crystal; symmetry; method; remark; result
Fe₂PtNi; Pmm2; PW91; -; net magnetization 1.59 μB per atom
WTaAl₁₀; P312; PET-OMat-S (machine-learned potential); without LO-TO splitting; highest Γ-point phonon frequency 374 1/cm
SmRh₂InBi; I4mm; DFT-LDA; -; net magnetization 1.19 μB per atom
NaMgGaO₃; C2/c; r2SCAN+D3(BJ)-ATM; -; electron effective mass m* 0.35 m0